Computed values

Crystal & Case & Method & Alloy formation energy referenced to the corresponding NbW$_3$S$_4$Se$_4$ and NbW$_3$Te$_4$Se$_4$ sheets [meV atom⁻¹] \\
\hline
NbW$_3$Te$_3$SSe$_4$ & free-standing 2D crystal & SevenNet-l3i5 (machine-learned potential) & 7.426 \\